Computed values

Crystal  Space group  Case  Method  Remark  Result
Mn3Ge  I4/mmm  neutral Mn-on-Ge antisite, 32-atom cell, Mn-rich  optPBE-vdW  doubtful: it includes the strain energy of another functional's geometry  E_f 0.03 eV
Ca2Pt2SiGe5  Amm2  -  GGA-PBEsol  -  E_form -0.63 eV atom⁻¹
Ca2Al3Si4 (calcium aluminum silicide)  P21  point defect Al_Ca⁰ (18-fold site), calculated in a cell of 36 atoms  r2SCAN-L  -  electronic DOS in a window of about ±0.4 eV centered on the Fermi energy 0.339 states/eV per atom
Fr2LuAgBr6 (francium lutetium silver bromide)  I4/mmm  point defect Cl_Br, sublattice concentration 1/18  r²SCAN  -  calculated maximum gap around the Fermi energy 3.557 eV; calculated HOMO-LUMO energy gap ΔE_HL 3.557 eV
rubidium bisulfide(100) surface  Cmcm  d_slab = 9.8 Å  MS1  -  electron affinity χ 0.94 eV
Ni1 Sb1 Te1(001) surface  P213  d_slab = 9.4 Å  HSE  -  calculated electronic band gap 0.00 eV
ordered Ba0.5Sr0.5(10-10) surface  P-3m1  d_slab = 11.0 Å  r2SCAN+SOC  -  surface energy γ 0.35 J/m2
intermetallic V2Ni3(100) surface  Cmcm  d_slab = 6.3 Å  HSE  -  net magnetic moment μ 1.17 μB per atom
Ge5 Mo3 Si3 V1  Pm  neutral vanadium on the Mo site (site 1 of 3), 24-atom cell, μ_i = μ_i(pure element)  HSE  doubtful: it includes the strain energy of another functional's geometry  E_f 0.40 eV
Hf2N2Se  P63/mmc  (11-20) surface, 7.2 Å film  r²SCAN  -  electron affinity χ 4.30 eV
YAgTe2 (yttrium silver telluride)  P-421m  -  r²SCAN  -  elastic stiffness constant C44 25.46 GPa; Poisson's ratio (Voigt–Reuss–Hill average) 0.290; isotropic aggregate V_P 3.452 km s⁻¹; aggregate shear-wave velocity V_S 1.877 km s⁻¹; Θ_D (elastic) 200.8 K
ordered MgSn0.5Ge0.5N2  Pmn21  point defect Si_Sn, sublattice concentration 1/4  PET-OMat-S (machine-learned potential)  -  substitutional energy -2.59 eV
PdNi5PtGe4 (palladium nickel platinum germanide)  P3m1  -  HSE12s  -  electronic DOS in a window of about ±0.4 eV centered on the Fermi energy 0.328 states/eV per atom
CoNi4Cu3  P3m1  (11-20) surface, 4.9 Å film  HSE  -  electronic DOS in a window of about ±0.2 eV centered on the Fermi energy 0.295 states/eV per atom; spin polarisation in the vicinity of the Fermi level 5.33 %; largest on-site spin moment 2.150 Bohr magnetons
Ge5Si7  P-4m2  neutral Ge-on-Si antisite (site 2 of 4), 48-atom cell, Ge-rich  PET-MAD-S 1.6 (machine-learned potential)  -  E_f -0.01 eV
tetragonal VIr  -  point defect Nb_Ir, sublattice concentration 1/16  r²SCAN  -  substitutional energy 0.92 eV